[WC] intermetallic Sr2MgZn (R3m), (11-20) slab, 7.1 Å thick layer (remark: doubtful: it includes the strain energy of another functional's geometry): surface energy per unit area = 0.68 J/m^2
[HSE06] intermetallic CoNi3Al3 (Imm2), (100) slab, 6.6 Å thick layer: spin polarization near the Fermi level = -3.39 %, largest single-site spin moment (m_max) = 1.994 μB
[HSE06] BaZnO2 (barium zinc oxide) (Pnma), (100) slab, 6.0 Å thick layer: theoretical min. direct gap = 2.872 eV
[PBEsol] B27-TiB, Br_B, substitution level 1/16: density of electronic states g(E) within roughly 0.4 eV on either side of the Fermi level = 0.491 states/eV per atom
[HSE03] CoNiSi (Pnma): density of electronic states g(E) within roughly 0.4 eV on either side of the Fermi level = 0.591 states/eV per atom
[PBEsol] AgPd11Cu4B2 (silver palladium copper boride) (Pm), pair in the close arrangement (remark: doubtful: the cell isn't fully relaxed): density of electronic states g(E) within roughly 0.4 eV on either side of the Fermi level = 0.538 states/eV per atom, E_int of the pair (< 0 for attraction) = 0.040 eV
[r2SCAN] intermetallic VIr5 (Amm2): length of lattice vector a = 4.339 Å, b-axis lattice constant = 8.201 Å, c = 4.736 Å, crystal density = 19.94 g/cm3, average nearest-neighbor distance = 2.683 Å, average distance d_avg from V to the 12 nearest atoms = 2.708 Å
[PBEsol] Mg2C3 (magnesium carbide) (C2/m), (100) slab, 4.7 Å thick layer: surface energy per unit area = 1.43 J/m^2
[PET-OMat-S (machine-learned potential)] intermetallic Nb2Mo2Co3 (P3m1): mean atomic volume = 14.1 Å^3/atom
[HSE06] ScTe (P63/mmc, hexagonal), Na atom occupying a Sc lattice site, 1-in-16 replacement: energy of substitution = -0.17 eV
[LDA] Ca2Y4AlGaO2 (I4/mmm): ΔH_f = -1.68 eV/atom
[PBEsol] Ba2Al (P-62m), (10-10) surface, 15.2 Å film: theoretical E_gap = 0.00 eV
[r2SCAN] Zr2Ru3NiGe3 (Amm2): mean atomic volume = 15.6 Å^3/atom
[r2SCAN] SrCa4MgO6 (C2/m): mean atomic volume = 13.7 Å^3/atom
[r2SCAN] intermetallic V3W6Cr2, (110) film, thickness: approx. 8 Å, indexing: ordered cell, substitution: Fe for outermost Cr: magnetic moment = 0.24 Bohr magnetons per atom
[r2SCAN] intermetallic MgHfZrAg, (110) film, roughly 9 angstroms thick: work function Φ = 3.81 eV
[PBEsol] ScHf5N5 (scandium hafnium nitride) (P-1), O_N (site 2 of 3), substitution level 1/15: density of electronic states g(E) within roughly 0.4 eV on either side of the Fermi level = 0.330 states/eV per atom
[r2SCAN] ζ′-Au5Sn: density of electronic states g(E) within roughly 0.4 eV on either side of the Fermi level = 0.271 states/eV per atom
[r2SCAN+SOC] Ca2Pt7CuP3 (calcium platinum copper phosphide) (I-4m2), neutral H_i, 26 atoms per supercell: density of electronic states g(E) within roughly 0.4 eV on either side of the Fermi level = 0.421 states/eV per atom
[HSE06] ScAgSe2 (scandium silver selenide) (P2_12_12_1), (001) slab, 13.1 Å thick layer: surface energy per unit area = 0.41 J/m^2
[HSE06] Pd2InSb (palladium indium antimonide) (P2_1/c), (001) slab, 9.2 Å thick layer (remark: doubtful: it includes the strain energy of another functional's geometry): surface energy per unit area = 1.16 J/m^2
[PET-OMat-S (machine-learned potential)] intermetallic HfZrW2Ag2 (Imma): isotropic shear modulus μ (Hill approximation) = 54.43 GPa, Hill-averaged Young's modulus = 145.4 GPa, highest phonon frequency at q = 0 for the cell used in the calculation = 207.7 cm^-1, enthalpy of mixing ΔH_mix from the P4/nmm end members HfWAg and ZrWAg = 3.436 meV atom⁻¹, Poisson's ratio (Voigt–Reuss–Hill average) = 0.336, longitudinal wave velocity of the polycrystalline aggregate = 4.134 km s⁻¹
[r2SCAN] Zr5NbC6 (C2/m), Si substituting for C (site 2 of 2), 1 in 18: density of electronic states g(E) within roughly 0.4 eV on either side of the Fermi level = 0.208 states/eV per atom
[AM05] Ni2H (nickel hydride) (P-3m1), neutral Va_Ni, Ni-rich limit, 27-atom supercell (remark: doubtful: it includes the strain energy of another functional's geometry): formation energy E_f = 1.56 eV
[PBEsol+D3(BJ)] KP (potassium phosphide) (P2_12_12_1), (100) slab, 12.0 Å thick layer: EA = 2.41 eV
[PBEsol] hexagonal delafossite ScCuO2, Lu_Sc, x_Lu = 25%: theoretical largest gap near E_F = 2.384 eV, theoretical HOMO-LUMO gap = 2.384 eV; vs experimental value: undoped ScCuO2 (phase not stated): band gap 3.5 eV
[r2SCAN+rVV10] intermetallic MoIr2Co (Cmcm): density of electronic states g(E) within roughly 0.4 eV on either side of the Fermi level = 0.805 states/eV per atom
[HSE06] NaAcPb2S4 (sodium actinium lead sulfide) (I4/mmm): ΔH_f = -1.31 eV/atom
[rVV10] Y2GeCl2 (P-3m1), sheet, 2-layer (remark: doubtful: the gap is so narrow that the bands may be crossed or inverted): theoretical min. direct gap = 0.496 eV
[r2SCAN] intermetallic W2Ir9Pt (P4/mmm), neutral Va_Ir (site 1 of 4), 48-atom supercell, elemental reference states: formation energy E_f = 1.99 eV
[SOGGA] Sr2Ti2Bi2OF2 (Fmmm), Sb_Bi, substitution level 1/8: density of electronic states g(E) within roughly 0.4 eV on either side of the Fermi level = 0.357 states/eV per atom
[HSE06] MgZn3S2Te2 (P3m1), neutral Va_Te (site 1 of 4), 48-atom supercell, elemental reference states (remark: doubtful: it includes the strain energy of another functional's geometry): formation energy E_f = 3.05 eV